Computed values

monoclinic hafnium(IV) oxide, oxygen divacancy (V_O–V_O), charge -3, spin 1/2, on the O site with 4 Hf at a mean 2.20 Å and the O site with 4 Hf at a mean 2.20 Å, about Ci symmetry, nucleus: Hf with 7 O at 2.06 to 2.26 Å, 3.37 Å from the atom with the most spin, mean of 2 alike; r2SCAN on HSE06 geometries (remark: hardly checked against measurements for such a metal; the orbital term is left out, and may be large; the isotropic part lacks core polarization); isotropic ¹⁷⁷Hf hyperfine coupling a: 10.4 MHz; axial ¹⁷⁷Hf hyperfine coupling b (A∥ = a + 2b): -0.18 MHz